DFT results

Task: estimate the HSE06 on r2SCAN geometries result for an In atom (bonded to 5 O; 3.65 Å from the defect) at an O vacancy (charge 0; the missing O was bonded to 1 In, 1 Ga and 1 Zn; nearest metals In at 1.6 Å, Ga at 1.7 Å, Zn at 1.8 Å, In at 3.7 Å and Zn at 4.0 Å) in underdense amorphous InGaZnO4 of density 4.75 g/cm³ (remark: such values missed their lab check, which had only other elements; a learned potential made the glass).
Answer: ¹¹⁵In quadrupolar coupling constant C_Q -160 MHz